First-principles data

According to HSE06, cesium sodium scandium chloride double perovskite [Fm-3m, cubic] ((001) in-plane biaxial strain of +2%) has a calculated direct gap E_g,dir of 5.545 eV, an energy relative to the unstrained structure of 2.782 meV/atom and an average in-plane stress (σ_xx + σ_yy)/2 (tensile > 0) of 0.703 GPa.
At the rev-vdW-DF2 level, Ti2Ta2Se7Te [Pm] (-3% biaxial strain in the (001) plane) shows a volume per atom of 22 Å³/atom.
At the HSE06 level, InAl2N3 [Amm2] shows a cell length a of 4.502 Å, a unit-cell edge length b of 3.417 Å, a cell length c of 18.00 Å, a mass per unit volume of 5.056 g/cm3 and a mean NN distance of 1.956 Å.
At the PBEsol level, MnPb4S2Te3 [I4mm] shows a ΔE_f of -0.3 eV atom⁻¹.
At the PET-OMat-S (machine-learned potential) level, Cs3Cl2Br [P-6m2, hexagonal] (remark: without LO-TO splitting) shows a highest phonon wavenumber at q = 0 (without LO–TO splitting) of 133 cm^-1.
At the HSE06+BSE level, tetragonal strontium hafnate [I4/mcm, tetragonal] (+0.75% uniaxial strain parallel to [110]) shows a lowest direct exciton binding energy of 0.539 eV and a real part of the complex refractive index at 589 nm with excitonic effects of 2.132.
According to PBEsol, Hf3VS8 [R-3m] has a magnetic moment per atom of 0.1 μB/atom.
At the SevenNet-l3i5 (machine-learned potential) level, BaSrMgGa2Sb4 [Cm, monoclinic] (remark: doubtful: it relaxed to a cell whose proportions differ from the given one's by over 8%; without LO-TO splitting) shows a highest phonon wavenumber at q = 0 (without LO–TO splitting) of 199 cm^-1.
At the PET-OMAD-S (machine-learned potential) level, NbV5C3 [P31m, trigonal] shows a lowest optical phonon frequency at Γ (imaginary shown as negative) of 207.1 cm^-1.
According to PBEsol, Fe3Pt2PdNi6 [Pmm2, orthorhombic] has a magnetic moment per atom of 1.1 μB/atom.
According to PET-OMat-S (machine-learned potential), Sc8Si4TeSe3 [R-3m] has a volume per atom of 21 Å³/atom.
According to PBEsol, BaCdAsF [P4/nmm, tetragonal] (+1.5% strain along [001], no Poisson relaxation) (remark: without LO-TO splitting) has a highest phonon wavenumber at q = 0 (without LO–TO splitting) of 249 cm^-1.
According to r²SCAN, NaSbTe2 [C2/c, monoclinic] has a volume per atom of 33 Å³/atom.
At the HISS level, Nb3Ru4Ti [I4/mmm, tetragonal] shows an electronic density of states near the Fermi level (within about 0.2 eV) of 0.611 states/eV per atom, a G_Hill of 107.6 GPa, a Hill-averaged Young's modulus of 284.7 GPa, an elastic modulus C11 of 419.3 GPa, an elastic modulus C12 of 201.3 GPa and an elastic modulus C13 of 201.9 GPa.
According to PBEsol, ordered Ga0.2Al0.8As [I-4m2, tetragonal] has a polycrystalline longitudinal sound velocity of 5.589 km/s, a transverse acoustic velocity v_T in polycrystalline form of 3.163 km/s and a Debye temperature Θ_D from the average sound velocity of 368.8 K.
According to PBEsol, MgNiGe2 [Cmcm] has a lowest optical phonon frequency at Γ (imaginary shown as negative) of 45.81 cm^-1.
At the PBEsol level, MnGeF4 [C2/c, monoclinic] shows a ΔE_f of -2.1 eV atom⁻¹.
At the r²SCAN level, SmCoGe [P4/nmm, tetragonal] (same cell size and shape as SmCoSi) shows a magnetic moment per atom of 2.0 μB/atom.
At the PET-OMat-S (machine-learned potential) level, In2AlN2As [P3m1, trigonal] ((0001) in-plane biaxial strain of +1%) shows a volume per atom of 18 Å³/atom.
According to r²SCAN, RbKMoCl4Br2 [C2] (-2.4% uniaxial strain along [001]) has a cell length a of 9.788 Å, a unit-cell edge length b of 10.16 Å, a cell length c of 7.295 Å, a mass per unit volume of 3.291 g/cm3, a mean NN distance of 2.657 Å and a minimum first-shell coordination distance d_min of Rb of 3.487 Å.
At the mBEEF level, C18H14O2S2 [P-1, triclinic] (remark: doubtful: it includes the strain energy of another functional's geometry) shows a ΔE_f of -0.1 eV atom⁻¹.
According to r²SCAN, Sn2Ge9Si5 [R3m] has a volume per atom of 23 Å³/atom.
According to BEEF-vdW, Pd2In [C2/m, monoclinic] has an electronic density of states near the Fermi level (within about 0.2 eV) of 0.317 states/eV per atom.
At the HSE06+D3(BJ) level, 1T-platinum diselenide [P-3m1, trigonal] (-1% uniaxial strain parallel to [11-20]) shows an electronic density of states near the Fermi level (within about 0.2 eV) of 0.056 states/eV per atom.
At the PET-OMAD-S (machine-learned potential) level, Au3InSnBi [R3] (remark: without LO-TO splitting) shows a highest phonon wavenumber at q = 0 (without LO–TO splitting) of 154 cm^-1.
At the PET-OMAD-S (machine-learned potential) level, ordered Sn0.8Ge0.2Te [I4/mmm, tetragonal] (+3% strain along [001], no Poisson relaxation) shows an energy relative to the unstrained structure of 9.061 meV/atom and a uniaxial stress σ (positive in tension) of 3.073 GPa.
At the HSE06 level, 15R-silicon carbide (-1.6% uniaxial strain parallel to [1-100]) shows a calculated energy band gap of 2.7 eV. In experiments on unstrained SiC (15R, R3m), the band gap is 2.99 eV.
According to CHGNet 0.3.0 (machine-learned potential), CrPd6In [P4/mmm, tetragonal] (+1% uniaxial strain parallel to [100]) has a volume per atom of 16 Å³/atom.
According to HSE06, Cd4Zn2S3Te3 [Cm, monoclinic] ((001) in-plane biaxial strain of +1%) has a cell length a of 23.01 Å, a unit-cell edge length b of 4.297 Å, a cell length c of 6.872 Å, a mass per unit volume of 5.179 g/cm3, a mean NN distance of 2.551 Å and a minimum first-shell coordination distance d_min of S of 2.431 Å.
At the HSE06 level, Cs3MoO3H3 [R3, rhombohedral] (-1% uniaxial strain parallel to [1-100]) shows a calculated energy band gap of 4.1 eV.
At the PBEsol level, HfSiGe2 [Amm2] shows a volume per atom of 21 Å³/atom.
At the MACE-MPA-0 (machine-learned potential) level, Sn5CdSe6 [C2/m] (remark: without LO-TO splitting) shows a highest phonon wavenumber at q = 0 (without LO–TO splitting) of 140 cm^-1.